Computed values

When an O atom (bonded to 4 In at 2.05 to 2.53 Å) in amorphous InGaZnO_x (In/Ga/Zn molar ratio 4/1/1) (defect-free, quenched sample 7) is calculated with LAK on r2SCAN geometries (remark: such values missed their lab check; a learned potential made the glass), the quadrupole coupling C_Q of ¹⁷O is -2.98 MHz.

We ran LAK on r2SCAN geometries on an O atom (bonded to 1 Ga and 3 Zn at 1.85 to 2.17 Å) in amorphous InGaZnO_x (In/Ga/Zn molar ratio 3/2/1) (defect-free, quenched sample 6) (remark: such values missed their lab check; a learned potential made the glass) and found that its quadrupole coupling C_Q of ¹⁷O is 3.56 MHz.

When an O atom (bonded to 3 Ga; to 1 In, 2 Ga and 1 Zn without the defect; 3.70 Å from the defect) at an O vacancy (charge +2; the missing O was bonded to 1 In, 1 Ga and 1 Zn; nearest metals Ga at 2.0 Å, Zn at 2.3 Å, In at 2.8 Å, Ga at 3.1 Å and Zn at 3.1 Å) in amorphous InGaZnO_x (In/Ga/Zn molar ratio 1/4/1) is calculated with LAK on r2SCAN geometries (remark: such values missed their lab check; a learned potential made the glass; includes a lasting rearrangement of the glass), the quadrupole coupling C_Q of ¹⁷O is 3.88 MHz.

We ran LAK on r2SCAN geometries on an O atom (bonded to 2 Ga and 1 Zn at 1.81 to 1.99 Å) in amorphous Ga-Zn-O with Ga:Zn = 5:1 (defect-free, quenched sample 6) (remark: such values missed their lab check; a learned potential made the glass; the sign means little, as η is near 1) and found that its quadrupole coupling C_Q of ¹⁷O is -4.49 MHz.